First-principles data

crystal, symmetry, system, method, result
cubic NbMnFeAl, F-43m, -, mBEEF, electronic DOS in a window of about ±0.4 eV centered on the Fermi energy 0.609 states/eV per atom; spin polarization near E_F -26.20 %; largest on-site spin moment 3.493 Bohr magnetons
tetragonal Sr2Mg2SiGe, P4mm, "V(Mg)⁰, 24 atoms/cell", r2SCAN, electronic DOS in a window of about ±0.4 eV centered on the Fermi energy 0.325 states/eV per atom
Ge2Te3, -, two-dimensional crystal, r2SCAN, electronic DOS in a window of about ±0.4 eV centered on the Fermi energy 0.420 states/eV per atom
tetragonal Sc12ZrAl3, P4/mmm, "Al(i)⁰, 32 atoms/cell", r2SCAN, electronic DOS in a window of about ±0.4 eV centered on the Fermi energy 1.136 states/eV per atom